Calculated properties

wurtzite-structure ZnO with 33.3% of its cation sites occupied by Mg, stress-free, one quasi-random Zn32Mg16O48 cell, uniform polarization reversal through the layered hexagonal structure; DFT (r2SCAN) (remark: the same calculation in r2SCAN+rVV10 missed its lab check; real films switch at far lower fields); intrinsic switching field from the maximum slope of the energy path, forward 13.2 MV/cm; intrinsic switching field from the maximum slope of the energy path, backward 13.2 MV/cm
hydroxylated wurtzite ZnO(0001) (5.6 bridging OH/nm²), surface O atom (bonded to Zn, and to Sn of the adsorbate; accepting an H bond from O; 0.5 Å above the adsorbate-free surface's top heavy atom) beside the adsorbed product of the step O-H* + Sn(NMe2)4 → O-Sn(NMe2)3* + HNMe2, coverage 0.92 per nm²; HSE06 ΔSCF on r2SCAN+rVV10 geometries (remark: its lab check passed, but had no case like this; the slab has an unscreened polarization field; the slab's own field lowers the top's lines by roughly 0.2 eV against the substrate's; the product may have lower forms); oxygen 1s ionisation energy referred to the adsorbate-free surface's vacuum level after calibration against a single measured line 532.11 eV; ΔE<sub>B</sub>(O 1s) relative to the substrate line -1.00 eV
the gas-phase dissociative electron attachment e⁻ + BCl3(OMe2) → BCl2(OMe2) + Cl⁻; CCSD(T)//ωB97X-D3(BJ) (remark: not checked against measurements); thermodynamic threshold (T = 0 K) 1.41 eV
amorphous In-Ga-Zn oxide (In:Ga:Zn = 5:1:3), O atom (bonded to 2 In and 2 Zn; 2.49 Å from the defect) at an O vacancy (charge +2; the missing O was bonded to 2 In and 2 Zn; nearest metals In at 2.4 Å, Zn at 2.5 Å, Zn at 2.5 Å, In at 2.7 Å and Zn at 3.0 Å); LAK on r2SCAN geometries (remark: such values missed their lab check; a learned potential made the glass); ¹⁷O quadrupole coupling constant (C_Q) -2.27 MHz
silicon (100) surface (2×1) whose dimers each carry one hydrogen atom and one NH<sub>2</sub> group, with all the groups on the same side of the row, F atom (bonded to Si of the surface; one of 3 alike) of reacted ClF3 (split into Cl (on Si) and 3 × F (on Si)), coverage 0.85 per nm²; r2SCAN ΔSCF on r2SCAN+rVV10 geometries (remark: other products may be lower); fluorine 1s ionisation energy referred to the adsorbate-free surface's vacuum level after calibration against a single measured line 689.35 eV
interfacial Nb at coincident Mo(110)/w-AlN(000-1) (N-terminated), one solute atom per 0.84 nm², matched at 6:5 surface cells, rotated by 19.5°, AlN strained by 1.4% and -0.6%; DFT (r2SCAN) (remark: this method missed its lab check; an idealized interface, with no sites tried inside the AlN; includes a transfer of charge that parted faces wouldn't have); Rice-Wang strengthening energy per solute atom (positive = strengthening, negative = embrittling), solute remaining on the AlN surface -3.06 eV; ΔW<sub>sep</sub> (solute on the AlN fracture surface) -0.58 J/m²
amorphous oxide with a metal composition of In:Ga:Zn = 2:1:2, O atom (bonded to 1 In, 1 Ga and 1 Zn; 2.82 Å from the defect) at an O vacancy holding one H (charge -1; as H on metal; the missing O was bonded to 3 In; nearest metals In at 2.1 Å, In at 2.1 Å, In at 2.2 Å, Ga at 3.3 Å and In at 3.3 Å); DFT (r2SCAN) (remark: such values missed their lab check; a learned potential made the glass; metals trap two of the electrons, and in HSE06 such forms are almost never as stable as charge +1); ¹⁷O quadrupole coupling constant (C_Q) 2.91 MHz; quadrupolar asymmetry parameter η<sub>Q</sub> 0.10
adsorbed PCH<sub>3</sub> on Al-terminated θ-CuAl<sub>2</sub>(001); r2SCAN+rVV10//rev-vdW-DF2 (remark: the same calculation in rev-vdW-DF2 missed its lab check); reaction energy to form it from the gases CH<sub>4</sub>, PH<sub>3</sub> and H<sub>2</sub> -0.90 eV